Computed values

## zinc-blende HgSe [F-43m], Re substituting for Hg, 1 in 16
DFT-PBEsol results
remark: doubtful: the moment doesn't fit the electron count, so bands are partly filled on this k-mesh
computed ε(lowest unoccupied) − ε(highest occupied): 0.000 eV

## C40 CrSi2, vanadium replacing chromium, 1 in 9
DFT-PBEsol results
remark: doubtful: the moment doesn't fit the electron count, so bands are partly filled on this k-mesh
computed ε(lowest unoccupied) − ε(highest occupied): 0.000 eV

## Ti4AlN3 [P63/mmc], S substituting for N (site 2 of 2), 4.17% S
TM results
remark: doubtful: the moment doesn't fit the electron count, so bands are partly filled on this k-mesh
computed ε(lowest unoccupied) − ε(highest occupied): 0.000 eV

## rhombohedral As5B2Ga2In [R3m, rhombohedral], silicon replacing boron (site 2 of 2), 1 in 8
DFT-PBEsol results
computed ε(lowest unoccupied) − ε(highest occupied): 0.000 eV

## triclinic CrF5SZn [P1, triclinic], mercury replacing zinc (4-fold site), 1 in 4
r2SCAN+rVV10 results
computed ε(lowest unoccupied) − ε(highest occupied): 1.102 eV

## orthorhombic Cs3O5Re [Cmcm, orthorhombic], neutral oxygen monovacancy (site 2 of 3), 36-atom cell
DD-r2SCANH results
computed ε(lowest unoccupied) − ε(highest occupied): 3.428 eV

## monoclinic Al3GaIn4P8 [Pm, monoclinic], neutral aluminum monovacancy (site 1 of 3), 32-atom cell
DSH results
computed ε(lowest unoccupied) − ε(highest occupied): 0.000 eV

## monoclinic BiLaSe4Tl2 [P2/m, monoclinic], neutral bismuth monovacancy, 32-atom cell
HSEsol results
remark: doubtful: a missing or small moment may come from starting with too little spin, or none
computed ε(lowest unoccupied) − ε(highest occupied): 0.000 eV
total spin moment per cell: 0.000 Bohr magnetons
highest spin moment of any atom: 0.000 Bohr magnetons

## triclinic Pb3S4Se2Sn3 [P-1, triclinic], gallium replacing tin (next to 3 S and 3 Se), 1 in 9
rSCAN results
computed ε(lowest unoccupied) − ε(highest occupied): 0.000 eV

## orthorhombic Mg2O4Si [Cmc21, orthorhombic], boron replacing silicon, 1 in 6
LMBJ results
computed ε(lowest unoccupied) − ε(highest occupied): 3.572 eV

## monoclinic Ge8S3SeTe4 [Cm, monoclinic], antimony replacing germanium (site 6 of 8), 12.5% Sb
hybrid DFT (HSE06) results
computed ε(lowest unoccupied) − ε(highest occupied): 0.000 eV
computed largest spacing between adjacent energy levels near the Fermi level: 0.238 eV

## tetragonal Lu2O7Si2 [P41212, tetragonal], neutral silicon monovacancy, 44-atom cell
AM05 results
computed ε(lowest unoccupied) − ε(highest occupied): 0.582 eV